DFT results

HfSi2GeO8 (P-1, #2)
functional: r2SCAN
atomic volume: 9.2 Å3/atom

ZrN (P63/mmc)
functional: r2SCAN
remark: without LO-TO splitting
highest-frequency Γ mode without LO–TO splitting: 622 1/cm

Cd4SSeTe2 (C2/m, #12)
functional: MACE-MPA-0 (machine-learned potential)
Hill-averaged shear modulus GH: 19.16 GPa
modulus of elasticity (Hill average): 50.59 GPa

Ca2Nb2O7 (Fd-3m)
functional: PBEsol
calculated VBM–CBM gap: 1.71 eV
experiment: Ca2Nb2O7 (phase not stated): band gap 4.3 eV (powder)

Pb4SSe2Te (Pm, #6)
functional: rev-vdW-DF2
atomic volume: 30.2 Å3/atom

Nb2S3Se (P-3m1, #164), P-3m1 order with 5% unlike pairs
functional: PBE+D3(BJ)
energy measured from that of the P3m1 ordering with an unlike-pair fraction of 20%: 1.259 meV atom⁻¹

A-La2O3
functional: PBEsol
minimum optical phonon frequency ω_min at the Γ point (imaginary modes negative): 103.8 1/cm

Ga3PAs2 (I-4m2, #119)
functional: PBEsol0
calculated VBM–CBM gap: 2.32 eV